## hydroxylated monoclinic HfO2(-111), with 2.3 terminal OH and 2.3 bridging OH per nm², reaction Ru(dmbd)(CO)3 → Ru(dmbd)(CO)2* + CO (Ru(dmbd)(CO)3 = tricarbonyl(2,3-dimethylbutadiene)ruthenium), 1.31 nm² cell, gas at 10 Pa
transition-state theory on rev-vdW-DF2//r2SCAN+rVV10 results
remark: not checked against measurements; with estimated vibrations
Arrhenius activation energy for desorption of the gaseous product at 250 °C: 0.53 eV
log10 of the desorption rate constant of the gaseous product in s⁻¹ at 250 °C: 8.5

## a-Si<sub>3</sub>N<sub>4</sub> with 4.3 NH<sub>2</sub>/nm² and 4.3 NH/nm², reaction N-H* + HfCl4 → N-HfCl3* + HCl at a full inhibitor layer of phenol (bound by phenol → C6H5O* + H*; 1.7 per nm²), 1.16 nm² supercell, gas pressure 10 Pa
transition-state theory on optB88-vdW//r2SCAN+rVV10 results
remark: not checked against measurements; its edge-sharing tetrahedra may be unusually reactive; one patch of a glass that a learned potential made; the slab has a lower form; with estimated vibrations
Arrhenius activation energy of the reaction from the adsorbed state at 250 °C: 0.59 eV
lg(k/s⁻¹) for the reaction starting from the adsorbed state, 250 °C: 7.5
log10 of the reverse rate constant in s⁻¹ at 250 °C: 6.1
Arrhenius activation energy for desorption of the gaseous product at 250 °C: 1.04 eV
log10 of the desorption rate constant of the gaseous product in s⁻¹ at 250 °C: 5.8
log10 of the reactive uptake coefficient at 250 °C: 0.0

## amorphous SiO2 with 4.1 OH per nm², TiBr4 adsorbed on a full inhibitor layer of (dimethylamino)trimethylsilane (bound by SiMe3(NMe2) + H* → SiC3H9* + C2H7N; 2.8 per nm²), less one molecule per cell,, 1.45 nm² cell
transition-state theory on ωB97M-V//r2SCAN+rVV10 results
remark: not checked against measurements; one patch of a glass that a learned potential made; the slab has a lower form; with estimated vibrations
log10(k<sub>des</sub>/s⁻¹) for molecular desorption at 250 °C: 12.5

## clean (100) surface of TiN, reaction NiCp2 → Ni(C5H5)* + C5H5* (NiCp2 = bis(cyclopentadienyl)nickel) at a full inhibitor layer of aniline (bound by aniline → C6H6N* + ½ H2; 4.5 per nm²), 1.78 nm² supercell, gas pressure 10 Pa
transition-state theory on optB88-vdW//r2SCAN+rVV10 results
remark: not checked against measurements; from a constrained structure, not a true saddle; its electronic state is in doubt; the final products' energy is unknown; with estimated vibrations
log₁₀ of the net reaction rate per surface site (s⁻¹) at 150 °C, side reactions ignored: -87.1
log₁₀ of the net reaction rate per surface site (s⁻¹) at 250 °C, side reactions ignored: -70.4
log₁₀ of the net reaction rate per surface site (s⁻¹) at 350 °C, side reactions ignored: -59.1

## native oxide of Co metal (wurtzite CoO(0001) model, 5.7 bridging OH groups per nm²), reaction O-H* + HfCl4 → O-HfCl3* + HCl at a full inhibitor layer of 3-hexyne (bound by hexyne + H* → C6H11*; 2.8 per nm²), less one molecule per cell,, slab cell with a surface area of 1.40 nm²
rev-vdW-DF2//r2SCAN+rVV10 results
remark: not checked against measurements; this method nearly closes the oxide's gap
ΔE<sub>rxn</sub> (separated reactants → separated products): -1.47 eV

## bare W(110), reaction MoCl5 → MoCl4* + Cl* at a full inhibitor layer of phenylphosphonic acid (bound by PhPO3H2 → PC6H6O3* + ½ H2; 2.0 per nm²), 1.48 nm² cell, gas at 10 Pa
transition-state theory on optB88-vdW//r2SCAN+rVV10 results
remark: not checked against measurements; from a constrained structure, not a true saddle; the adsorbed precursor is ionized, so this holds only at about one per cell; with estimated vibrations
log₁₀ of the net reaction rate per surface site (s⁻¹) at 250 °C, side reactions ignored: -16.8
log₁₀ of the net reaction rate per surface site (s⁻¹) at 400 °C, side reactions ignored: -10.5
log₁₀ of the net reaction rate per surface site (s⁻¹) at 550 °C, side reactions ignored: -6.5

## Si0.5Ge0.5(100), with OH on each dimer's Si and H on its Ge, on alternate sides of the row, reaction Ru(tmm)(CO)3 → Ru(tmm)(CO)2* + CO (Ru(tmm)(CO)3 = tricarbonyl(trimethylenemethane)ruthenium), 1.22 nm² cell, gas at 10 Pa
transition-state theory on rev-vdW-DF2//r2SCAN+rVV10 results
remark: this method missed its lab check on sticking probabilities; one random arrangement of the alloy; with estimated vibrations
log₁₀ of the net reaction rate per surface site (s⁻¹) at 150 °C, side reactions ignored: -15.0
log₁₀ of the net reaction rate per surface site (s⁻¹) at 250 °C, side reactions ignored: -12.5
log₁₀ of the net reaction rate per surface site (s⁻¹) at 350 °C, side reactions ignored: -10.7
log₁₀ of the net reaction rate per surface site (s⁻¹) at 450 °C, side reactions ignored: -9.4

## amorphous TiO2 with 4.1 OH per nm², TiCl4 adsorbed on a full inhibitor layer of acetylacetone (enol) (bound by Hacac + OH* → C5H7O2* + H2O; 2.0 per nm²), 1.46 nm² cell
transition-state theory on rev-vdW-DF2//r2SCAN+rVV10 results
remark: not checked against measurements; one patch of a glass that a learned potential made; with estimated vibrations
Arrhenius E<sub>des</sub> for intact molecular desorption at 250 °C: 0.92 eV
log10(k<sub>des</sub>/s⁻¹) for molecular desorption at 150 °C: 6.6
log10(k<sub>des</sub>/s⁻¹) for molecular desorption at 250 °C: 8.7
log10(k<sub>des</sub>/s⁻¹) for molecular desorption at 350 °C: 10.1

## clean (100) surface of TiC, reaction Ru(tmm)(CO)3 → Ru(tmm)(CO)2* + CO* (Ru(tmm)(CO)3 = tricarbonyl(trimethylenemethane)ruthenium) at a full inhibitor layer of butanethiol (bound by BuSH → C4H9S* + H*; 2.5 per nm²), slab cell with a surface area of 1.21 nm²
optB88-vdW//r2SCAN+rVV10 results
remark: not checked against measurements; an unconfirmed saddle
saddle-point energy relative to the isolated reactants: -0.06 eV
E<sub>a</sub> from the adsorbed state: 0.75 eV
increase in TS energy caused by the inhibitor, relative to the uninhibited surface, each at its best site: 0.40 eV

## bare Ru(0001), reaction Ta(NtBu)(NMe2)3 → Ta(NtBu)(NMe2)2* + NMe2* (Ta(NtBu)(NMe2)3 = (tert-butylimido)tris(dimethylamido)tantalum) at a full inhibitor layer of butanethiol (bound by BuSH → C4H9S* + ½ H2; 5.7 per nm²), less one molecule per cell,, 1.57 nm² cell, gas at 10 Pa
transition-state theory on rev-vdW-DF2//r2SCAN+rVV10 results
remark: not checked against measurements; a structure isn't fully relaxed; from a constrained structure, not a true saddle; with estimated vibrations
lg(k/s⁻¹) for the reaction starting from the adsorbed state, 250 °C: -44.8

## disordered RuO2 layer on Ru(0001), with 3.8 OH per nm² (a model of ruthenium's native oxide), reaction C2H3O2* + H2O → AcOH + OH* at a full inhibitor layer of acetic acid (bound by AcOH + OH* → C2H3O2* + H2O; 3.8 per nm²), 1.57 nm² cell
rev-vdW-DF2//r2SCAN+rVV10 results
remark: r2SCAN+rVV10 missed its lab check on layers' densities and losses; its electronic state is in doubt; one patch of a glass that a learned potential made
overall energy change from isolated reactants to isolated products (with annealing of the surface): 0.54 eV

## Si(100)-(2×1) with one Si–OH and one Si–H per dimer and all Si–OH sites along the same edge of the row, (cyclopentadienyl)tris(dimethylamido)hafnium adsorbed, 1.18 nm² supercell, gas pressure 10 Pa
transition-state theory on optB88-vdW//r2SCAN+rVV10 results
remark: not checked against measurements
log10 of the equilibrium fractional coverage by the intact molecule at 250 °C, ignoring reactions: -6.5